Calculated properties

Au3In2Bi [Cmcm], (010) surface, 11.5 Å film by DFT (LDA) -> work function φ 4.25 eV
LaNi2Zn5, (010)-oriented film, about 7 Å thick (on the ordered crystal's own axes) by optB88-vdW -> DOS within ~0.2 eV of EF 0.534 states/eV per atom
alpha-stannous oxide [P4/nmm], Ge_Sn, 1 in 16 by DFT-HSE06 -> DOS within ~0.4 eV of EF 0.020 states/eV per atom
CaMg5Ag2 (010) surface [Immm], 13.0 Å film by DFT-HSE06 -> DOS within ~0.2 eV of EF 0.491 states/eV per atom
Rb2ZrCl4Br2 (010) surface [C2/m], 14.5 Å film by DFT-r2SCAN -> electron affinity 3.68 eV
Sr4Bi2Sb [I-42d], Sr_i[0], 28-atom cell, from the pure elements by DFT-PBEsol -> defect formation enthalpy ΔHf 0.46 eV
BaCuSi [P4/nmm], V_Si[0], 24-atom cell, from the pure elements by DFT-PBEsol -> defect formation enthalpy ΔHf 1.54 eV
CaCu3O4 [Cmmm], Sb substituting for Ca, 1 in 4 by DFT-PBEsol (remark: doubtful) -> substitutional energy 4.37 eV
TiNb3NiCu3 [Pmm2] by DFT-PBEsol -> DOS within ~0.4 eV of EF 0.769 states/eV per atom, enthalpy of mixing ΔH_mix from the Pmm2 end members Ti4NiCu3 and Nb4NiCu3 2.394 meV atom⁻¹
Co4Ni (010) surface [Immm], 7.0 Å film by HSE12s (remark: doubtful: the cells may be in different spin or electronic states, so their differences needn't come from the stated change) -> work function φ 3.88 eV
LaZn5Ga2 [Immm], (100) surface, 10.1 Å film by HSE12s -> calculated band gap Eg 0.00 eV
BaPbTiSnO6 [Pmmm] by GAM -> K0 144 GPa
Ti4C3Bi [R-3m] by HSEsol (remark: doubtful: the average over energy may be far from the value at the Fermi level itself, and can even change the other way) -> DOS within ~0.4 eV of EF 0.471 states/eV per atom
BaTeSe2 [P4mm], K substituting for Ba, 1 in 8 by DFT-HSE06 -> substitutional energy 2.34 eV
FePt5Ni6 [Immm] by r2SCAN+rVV10 -> net spin moment 0.85 μ_B/atom
ScSb5Se3Te6 [Cm] by r2SCAN+D3(BJ) -> hole conductivity effective mass (directional harmonic mean) 0.295 mₑ
altaite (lead(II) telluride), (110)-oriented surface, 6.8 Å film by r2SCAN+rVV10 -> ionization potential (IP) 4.56 eV; vs measured: PbTe (Fm-3m): ionisation energy 4.9 eV (photoemission threshold)
Fe5Al4Si (101) surface [P4/mmm], 5.5 Å film by PBEsol+DMFT -> long-time d-shell moment in the paramagnet (maximum over sites) 2.483 μ_B, largest instantaneous d-shell magnetic moment 2.701 μ_B
Nb5S2 [P-1], V_S[0], 28-atom cell, Nb-rich by DFT-PBEsol -> defect formation enthalpy ΔHf 1.25 eV
Heusler ZrRu2Sn, V_Sn[0], 32-atom cell, from the pure elements by TPSS (remark: doubtful: it includes the strain energy of another functional's geometry) -> defect formation enthalpy ΔHf 5.87 eV
Nb4W5 [I4/mmm], (100) surface, 9.6 Å film by r2SCAN+D3(BJ)-ATM -> work function φ 3.93 eV
Ni3Bi2Te2 (110) surface [C2/m], 11.3 Å film by DFT-HSE06 -> DOS within ~0.2 eV of EF 0.376 states/eV per atom
TiSbTe [C2/m], neutral Ti-on-Te antisite, 30-atom cell, from the pure elements by DFT (LDA) (remark: doubtful: it includes the strain energy of another functional's geometry) -> defect formation enthalpy ΔHf 3.03 eV
As2SO [P-1] by rVV10 -> mean separation ⟨d⟩ between oxygen and its 2 closest neighbors 1.876 Å
rock salt lead polonide (001) surface, 13.1 Å film by rVV10 (remark: doubtful: it includes the strain energy of another functional's geometry) -> surface energy σ 0.32 J m-2
Na2LiNb3Rh3In3 [Imm2] by DFT-HSE06 -> calculated density 8.301 g cm⁻³, average nearest-neighbor distance 2.737 Å, unit cell dimension a 4.526 Å, cell length b 13.57 Å, c-axis lattice parameter 6.414 Å, mean separation ⟨d⟩ between lithium and its 8 closest neighbors 2.732 Å
YZrN2 [R-3m], Ti substituting for Zr, 1 in 7 by DFT-PBEsol -> substitutional energy 0.75 eV
Y5Ir4In [P4/mmm] by DFT-r2SCAN -> V/N 21.3 Å^3/atom
Mg2LaAu4Zn (10-10) surface [R-3m], 6.5 Å film by DFT-r2SCAN -> DOS within ~0.2 eV of EF 0.378 states/eV per atom
Ti3TaNb2Ru6 [P-3m1], neutral Ti vacancy (site 2 of 2), 36-atom cell by r2SCAN+SOC -> DOS within ~0.4 eV of EF 0.710 states/eV per atom
cadmium metastannate (11-20) surface [R3c], 5.5 Å film by GAM (remark: doubtful: it includes the strain energy of another functional's geometry) -> surface energy σ 0.74 J m-2
Rh6B2Sn3Bi2 [P-62m], Ag_Rh, 1 in 12 by DFT-PBEsol -> substitutional energy 1.66 eV